GGA-PBEsol run on RbMnO4 (rubidium permanganate) (space group Pnma, #62), (001) surface, 11.4 Å thick film finished: electron affinity = 5.30 eV
GGA-PBEsol run on (010)-oriented AgBi2S3F surface (space group P21/m, #11), 7.9 Å thick film finished: electron affinity = 4.16 eV
HSE run on (100)-oriented Cu2GaAsSe4 surface (space group I-42m, #121), 14.2 Å thick film finished: electron affinity = 4.46 eV
HSE run on Ti2Fe3Sb2 (space group R3m), (11-20) surface, 8.3 Å film finished: electron affinity = 3.79 eV
HSE12 run on (010)-oriented diaspore-type HGaO2 surface, 5.9 Å thick film finished: electron affinity = 3.54 eV
r²SCAN run on CoC4N2H4Cl2, neutral v(C) defect in a sheet, 26-atom supercell (remark: doubtful) finished: electron affinity = 4.51 eV
HSE run on (11-20)-oriented KAsSeO6 surface (space group P312, #149), 4.8 Å thick film finished: electron affinity = 3.10 eV
HSE03 run on (0001)-oriented hexagonal HoH3O3 surface, 3.5 Å thick film finished: electron affinity = 1.20 eV
PBEsol+D3(BJ) run on AuBiO2, (001) film, ~12 Å thick, indexed on the ordered crystal's axes finished: electron affinity = 3.24 eV
r²SCAN run on Cs4ZnAs2 (space group R-3m), (11-20) surface, 9.2 Å film finished: electron affinity = 1.79 eV
GGA-PBEsol run on MnCO3 (manganese carbonate) (space group P2/c, #13), (001) surface, 11.6 Å thick film (remark: not the ground state) finished: electron affinity = 3.41 eV
WC run on (010)-oriented Ga3Al2PAs4 surface (space group Cm, #8), 6.0 Å thick film finished: electron affinity = 4.83 eV
TASK run on Hf2SSe3 (space group P21/m), sheet, 1 layer finished: electron affinity = 4.52 eV
rMS-RPBEl run on GaAl2B2As5 (space group R3m), (11-20) surface, 7.5 Å film finished: electron affinity = 4.10 eV
HISS run on (010)-oriented Cd2Hg2STe3 surface (space group Cm, #8), 11.2 Å thick film finished: electron affinity = 4.27 eV
r²SCAN run on (100)-oriented GaMoO4F surface (space group P4/nmm, #129), 13.6 Å thick film finished: electron affinity = 4.90 eV